Formula	Case	Theory	Remark	Result
isolated system of one neutral fluorine atom and one neutral germanium atom	lowest state found, E(AB) − E(A) − E(B)	scalar-relativistic ωB97M-V	not checked against measurements	interaction energy ΔE_int at 0.45 Å 784.3 eV; interaction energy ΔE_int at 0.5 Å 573.2 eV; interaction energy ΔE_int at 0.6 Å 325.5 eV; interaction energy ΔE_int at 0.7 Å 196.0 eV; interaction energy ΔE_int at 0.8 Å 117.9 eV; interaction energy ΔE_int at 0.9 Å 67.42 eV
isolated system of one neutral nitrogen atom and one neutral platinum atom	lowest state found, E(AB) − E(A) − E(B)	scalar-relativistic MP2	not checked against measurements	interaction energy ΔE_int at 0.5 Å 832.9 eV; interaction energy ΔE_int at 0.6 Å 457.9 eV; interaction energy ΔE_int at 0.7 Å 253.0 eV